strontium niobium oxide (Sr<sub>2</sub>NbO<sub>4</sub>) (space group I4/mmm)
functional: PBEsol+DMFT
max. long-lived d moment (PM state): 0.374 Bohr magnetons
largest instantaneous d-electron local moment: 1.493 Bohr magnetons

Ba2AgIn7 (space group P-4m2), neutral In vacancy (site 3 of 5), 30-atom cell, from the pure elements
functional: r2SCAN+SOC
remark: doubtful: it includes the strain energy of another functional's geometry
formation energy E<sub>f</sub>: 0.81 eV

lithium bismuth niobium oxide (LiBi<sub>4</sub>Nb<sub>3</sub>O<sub>14</sub>) (space group C2/c), point defect V<sub>O</sub> (q = 0) (site 3 of 7), calculated in a cell of 44 atoms
functional: DD-r2SCANH
calculated gap between the highest occupied and lowest unoccupied levels: 2.132 eV

manganese palladium sulfide (MnPdS<sub>2</sub>) (space group R-3m), (10-10) slab, 5.4 Å thick film
functional: HSE06 hybrid DFT
remark: doubtful: it includes the strain energy of another functional's geometry
specific surface energy: 0.34 J m-2

intermetallic MnFe<sub>3</sub>Co (space group I4mm), point defect V<sub>Fe</sub> (q = 0) (next to 4 Fe and 4 Mn), 25-atom host supercell, chemical potentials taken from the elemental phases
functional: mBEEF
remark: doubtful: it includes the strain energy of another functional's geometry
formation energy E<sub>f</sub>: 1.95 eV

cadmium telluride (CdTe) (space group Pnma)
functional: DFT-LDA
calculated E<sub>g</sub> (direct): 0.729 eV
measured: CdTe (zinc blende, F-43m): band gap 1.5 eV

intermetallic CaYIr, (110)-oriented film, about 7 Å thick, with magnesium in place of the outermost calcium
functional: r2SCAN meta-GGA
calculated band-gap energy: 0.00 eV

intermetallic FeCoPd<sub>4</sub>Ni<sub>10</sub> (space group C2/m)
functional: SevenNet-0 (machine-learned potential)
volume: 12.3 Å3/atom